{"formula": "TlC₄O₂F₂", "sg": "P1̄, No. 2", "xc": "hybrid DFT (HSE06)", "calculated min. direct gap [eV]": 4.140}
{"formula": "CsPbBr₃", "sg": "Cmcm, No. 63", "case": "ε = +2% along [100], all other strain components zero", "xc": "hybrid DFT (HSE06)", "calculated min. direct gap [eV]": 3.722, "E(ε) − E(0) [meV atom⁻¹]": 1.090, "uniaxial stress (+ tensile, − compressive) [GPa]": 0.545}
{"formula": "Al₄CO₄", "sg": "Cmc2₁, No. 36", "xc": "GW (G0W0@PBEsol)", "calculated min. direct gap [eV]": 5.917}
{"formula": "ordered Mg₀.₄Cd₀.₆S₀.₆Te₀.₄", "sg": "R3m, No. 160", "xc": "hybrid DFT (HSE06)", "calculated min. direct gap [eV]": 1.032}
{"formula": "Ag₃HfF₇", "sg": "Cm, No. 8", "xc": "DFT (r2SCAN)", "calculated min. direct gap [eV]": 1.926}
{"formula": "PbH4", "sg": "C2/c", "case": "at 2 GPa", "xc": "GW (G0W0@HSE06)", "calculated min. direct gap [eV]": 6.094}
{"formula": "CaPtO₃", "sg": "Cmcm, No. 63", "case": "strained +0.75% in shear between [100] and [010]", "xc": "hybrid DFT (HSE06)", "calculated min. direct gap [eV]": 3.153}
{"formula": "SrCa5Te6", "sg": "C2/m", "xc": "MS1", "calculated min. direct gap [eV]": 2.752}
{"formula": "In₅GaP₆", "sg": "P3m1, No. 156", "case": "(0001)-plane biaxial strain: +1%", "xc": "HSE06@PBE", "calculated min. direct gap [eV]": 1.071}
{"formula": "LiNbO3-type TiMnO₃", "case": "(0001)-plane biaxial strain: -0.8%", "xc": "DFT (LDA)", "calculated min. direct gap [eV]": 1.103}
{"formula": "Rb₂Cu₂TiS₄", "sg": "P4₂/mcm, No. 132", "xc": "hybrid DFT (HSE06)", "calculated min. direct gap [eV]": 3.026}
{"formula": "BePbHgSe₃", "sg": "Cm, No. 8", "case": "in the BeCdHgSe₃ lattice", "xc": "hybrid DFT (HSE06)", "calculated min. direct gap [eV]": 2.247}